Computed values

We ran MACE-MPA-0 (machine-learned potential) on tetragonal Zr4IrCu (space group P4/mmm, no. 123) and found that its mean atomic volume is 19.5 A^3/atom.

We ran MGGAC on tetragonal TaNbZn4Tl2 (space group P4/mmm, no. 123) ((1+1) SL) (remark: doubtful: the k-mesh, or the interpolation on it, may be too coarse) and found that its optical reflectance for 589 nm light is 48.64 %, its RI at 589 nm is 4.151 and its imaginary refractive index (589 nm) is 2.408.